{"compound": "additional C atom in a-Ru37Ta37N26", "system": "in one cell, at the most stable site, with nearby atoms Ru 2.08, Ta 2.08, Ru 2.10, Ru 2.11, Ta 2.24, Ta 2.28 Å away, without zero-point energy", "method": "RPBE on rescaled r2SCAN geometries", "remark": "not checked against measurements; a cell of the glass isn't fully settled; a learned potential made the glass", "solution energy per solute atom at the energetically preferred site, with respect to diamond [eV]": -0.49}
{"compound": "an extra Cl atom in amorphous Ti35Si22N43", "system": "in one cell, at the most stable site, with nearby atoms Ti 2.45, Ti 2.55, Ti 2.61, Ti 2.70 Å away, without zero-point energy", "method": "r²SCAN", "remark": "not checked against measurements; a site's energy may be too low, if the glass itself settled; a most stable site has a host atom moved to another place, and a lower one may have been missed; a learned potential made the glass", "solution energy E_s per dissolved atom at the energetically preferred site, from Cl2 gas [eV]": -1.08}
{"compound": "additional Ar atom in a-Ti35Si22N43", "system": "in one cell, at the most stable site, with nearby atoms Ti 2.62, N 2.65, Si 2.72, N 2.75, N 2.77, Ti 2.99, Ti 3.00, N 3.01, Ti 3.10, Ti 3.26 Å away, without zero-point energy", "method": "PBEsol on rescaled r2SCAN geometries", "remark": "not checked against measurements; a most stable site has a host atom moved to another place, and a lower one may have been missed; a learned potential made the glass", "ΔE_sol,min per atom (Ar gas reference) [eV]": 2.82}
{"compound": "additional C atom in a-W4N", "system": "in one cell, at the most stable site, with nearby atoms W 2.14, W 2.14, W 2.17, W 2.26, W 2.29, W 2.42, W 2.43 Å away, without zero-point energy", "method": "PBEsol on rescaled r2SCAN geometries", "remark": "not checked against measurements; a learned potential made the glass", "solution energy per solute atom at the energetically preferred site, with respect to diamond [eV]": -1.19}